Calculated properties

Task: estimate the PBE+D3(BJ) result for MoReS4 in No. 8 (biaxially strained by -0.5% in the (100) plane).
Answer: a 12.20 angstrom, lattice parameter b 3.103 angstrom, c lattice constant 5.433 angstrom, calculated density 6.705 g cm⁻³, average distance from each atom to its closest neighbor 2.385 angstrom and minimum first-shell distance around Mo 2.397 angstrom

Q: What does PBEsol give for AlBNP in P3m1 (-3% biaxial strain in the (0001) plane, other dimensions held) (remark: without LO-TO splitting)?
A: The maximum zone-center phonon frequency (no LO-TO splitting) is 901 cm⁻¹.